CsTlBr4 [#19], Se_Br (site 1 of 4), 6.25% Se doping | DFT-r2SCAN (remark: doubtful) | theoretical energy gap between occupied and unoccupied states 0.000 eV
SnGeS3 [#14], Bi_S (site 2 of 3), on 1 of 24 sublattice sites | DFT-HSE06 | theoretical energy gap between occupied and unoccupied states 0.969 eV | net magnetic moment of the simulation cell (spin only) 1 μB | maximum atom-resolved spin moment 0.232 μB
Ag2CdSiS4 [#31], Tl_Cd, on 1 of 4 sublattice sites | M08-HX | theoretical energy gap between occupied and unoccupied states 2.641 eV | net magnetic moment of the simulation cell (spin only) 1 μB | maximum atom-resolved spin moment 0.259 μB
FeF2 [#205] | DFT-PBEsol | theoretical energy gap between occupied and unoccupied states 0.000 eV